| compound | space group | system | functional | remark | density of electronic states g(E) within roughly 0.4 eV on either side of the Fermi level [states/eV per atom] |
|---|---|---|---|---|---|
| ScCu4P2 | P4_2/mnm | neutral Sc antisite on the Cu site, 28 atoms per supercell | PBEsol | - | 0.283 |
| YB6 | Pm-3m | Sc substituting for Y, 1 in 4 | PBEsol | - | 0.134 |
| Ru3NiAl4 | I4/mmm | - | MS-PBEl | doubtful | 0.422 |
| ordered Al0.5Ga0.5B2 | Immm | - | LDA | - | 0.133 |
| AlB2-type ScB2 | P6/mmm | - | SCAN+rVV10 | - | 0.275 |
| Ti4Al7Ge | C2 | pair in the far arrangement | MS2 | - | 0.477 |
| RhIn2 | P4/mmm | Co incorporated on the Rh sublattice, 1-in-8 replacement | HSE12 | - | 0.355 |
| BaIr2Ga5 | C2/m | - | vdW-DF3-opt2 | - | 0.452 |
| Pd2CuIn | I4/mmm | - | HLE17 | doubtful: the k-mesh, or the interpolation on it, may be too coarse | 0.289 |
| La2PdSi3 | P6/mmm | - | HSEsol | - | 0.350 |
| In3NSb2 | I-4m2 | neutral missing In atom (next to 4 Sb), 30 atoms per supercell | HISS | - | 0.162 |
| Pd3NiGe4 | Pm | - | AM05 | - | 0.307 |
| Rh4NiSi2 | R-3m | neutral Si antisite on the Ni site, 28 atoms per supercell | HSE12s | doubtful: the cells may be in different spin or electronic states, so their differences needn't come from the stated change | 0.333 |
| Si11C | P-4m2 | neutral missing Si atom (site 5 of 6), 48 atoms per supercell | optB86b-vdW | - | 0.136 |
| BaZnGa | Pnma | - | PBEsol | - | 0.646 |
| TaPt4Zn3 | P4/mmm | - | PBEsol | - | 0.333 |